[DFT-r2SCAN] C1 Li1 N1 S1 (Pnma), neutral S vacancy (VS), 32-atom cell, from the pure elements: formation energy = 1.3 eV
[DFT-PBEsol] platinum palladium telluride (PtPd2Te6) (P-3m1): near-Fermi-level density of states (DOS, window half-width ≈ 0.4 eV) = 0.440 states/eV per atom
[DFT-r2SCAN] Ge3 Si5 Ta2 Ti6 (Pm): lattice parameter a = 8.746 angstrom, unit-cell parameter b = 3.609 angstrom, length of lattice vector c = 8.772 angstrom
[DFT-r2SCAN] V3W5 intermetallic (P4/mmm), (110) surface, 10.9 Å film: average nearest-neighbor distance = 2.628 angstrom, slab thickness between the outermost nuclei = 8.726 angstrom, shortest interatomic distance d_min = 2.594 angstrom
[DFT-PBEsol] Sr2Pd2Zn3 intermetallic (C2/m), neutral Zn vacancy (VZn) (4-fold site), 28-atom cell, from the pure elements: formation energy = 1.5 eV
[DFT (LDA)] As2 Sb1 Sn1 (R3m) (remark: doubtful: it includes the strain energy of another functional's geometry): E_f = 0.0 eV atom⁻¹
[DFT-r2SCAN] La3Ni2Au2 intermetallic (P-1): near-Fermi-level density of states (DOS, window half-width ≈ 0.4 eV) = 0.723 states/eV per atom
[PET-OMat-S (machine-learned potential)] Cd3 S2 Te2 Zn1 (Pmm2), neutral Te antisite on the Cd site (TeCd) (next to 4 S), 32-atom cell, from the pure elements: formation energy = 3.1 eV
[DFT-HSE06] Cu2FeSnS4 (I-42m), (100) surface, 13.5 Å film (remark: not the ground state; doubtful): calculated energy gap = 0.3 eV [measured: bulk Cu2FeSnS4 (I-42m): band gap 1.3 eV]
[WC] Ga3 In1 Se4 Te2 (Cm), neutral F interstitial (F_i), 30-atom cell, from the pure elements (remark: doubtful: it includes the strain energy of another functional's geometry): formation energy = -2.1 eV
[r2SCAN+D3(BJ)+SOC] C3 Ge4 Si5 (P3m1): near-Fermi-level density of states (DOS, window half-width ≈ 0.4 eV) = 0.136 states/eV per atom
[DFT-HSE06] vanadium molybdenum silicide (V3Mo3Si2) (R32): near-Fermi-level density of states (DOS, window half-width ≈ 0.4 eV) = 0.319 states/eV per atom
[DFT-PBEsol] Sc3Ir2Ga4 intermetallic (C2/m): near-Fermi-level density of states (DOS, window half-width ≈ 0.2 eV) = 0.499 states/eV per atom, polycrystalline shear modulus in the Voigt-Reuss-Hill approximation = 57.49 GPa, E_VRH = 149.7 GPa, Poisson's ratio from the Hill-averaged bulk and shear moduli = 0.302, aggregate compressional wave velocity V_P = 4.790 km s⁻¹, shear sound speed (polycrystalline) = 2.550 km s⁻¹
[DFT-HSE06] CV2 (Pbcn), (001) surface, 12.5 Å film: E_vac − E_F = 3.3 eV
[DFT-HSE06] O1 S2 Sb2 (Cmc21), (100) surface, 3.9 Å film: surface energy per unit area = 0.1 J/m2
[DFT-PBEsol] V2Mo3 intermetallic (R-3m), (10-11) surface, 3.6 Å film: E_vac − E_F = 3.9 eV